C-decorated Cu Σ5(310) grain boundary (one C in void 1, one substituting for Cu at the roomy site, 2-fold cell)
functional: LDA (CP2K, on a learned potential's structure, mesh ang: 20, transmission mesh ang: 65)
specific GB resistivity γ: 0.6351 fΩ m²

sulfur hop along Sn–Se–Ge, with Sn substituted for Si¹⁺, Se for O and Ge for Si⁴⁺, in model C of the Si(111)/SiO<sub>2</sub> interface (across site 32, Si–O–Si bond angle of 144°)
functional: PET-MAD (a learned potential)
hop reaction energy (E<sub>FS</sub> − E<sub>IS</sub>): -0.0532 eV
diffusion barrier: 0.119 eV

C-doped Mo Σ3(112) grain boundary (interstitial site 2)
functional: r²SCAN
E<sub>seg</sub> per defect: -1.54 eV
E<sub>GB</sub>: -1.35 J m⁻²
excess free volume: 0.482 angstrom
specific GB resistivity γ: 1.048 fΩ m²

O* on Rh_ML/Ir(111) after O<sub>2</sub> exposure (50 L, T = 450 K)
functional: r2SCAN (VASP)
incremental adsorption energy per atom for the last O atoms: -1.69 eV
mean E<sub>ad</sub> of atomic oxygen: -1.92 eV

Sb jump along Pb–O–Si(IV) (substitutional Pb at one Si(IV) site) in amorphous SiO<sub>2</sub> model A (across 1: Si–O–Si = 119°)
functional: PET-MAD (a learned potential)
formation energy referenced to the atom in crystalline Si: 0.936 eV
hop reaction energy (E<sub>FS</sub> − E<sub>IS</sub>): -0.107 eV

S hopping along Si³⁺-O-Si⁴⁺ at a Si(110)/SiO2 interface, model C (across 1: Si-O-Si 123°) at -0.1% strain
functional: PET-MAD (a learned potential)
hop reaction energy (E<sub>FS</sub> − E<sub>IS</sub>): -0.0541 eV
diffusion barrier: 0.793 eV

indium dopant replacing silicon at site 1 of atomic plane 3 (coordinated by 4 Si) at the interface between silicon and amorphous Ti<sub>0.50</sub>Si<sub>0.50</sub>, sample 11
functional: PET-MAD (a learned potential, unrelaxed)
segregation energy E<sub>seg</sub> from the bulk: -0.0478 eV

Al diffusion along the Si³⁺-Si³⁺-O path in amorphous SiO<sub>2</sub> containing an oxygen vacancy (entry 1, Si-Si distance 2.32 Å, Si-O-Si angle 115°)
functional: PET-MAD (a learned potential)
hop reaction energy (E<sub>FS</sub> − E<sub>IS</sub>): -1.02 eV
diffusion barrier: 0.681 eV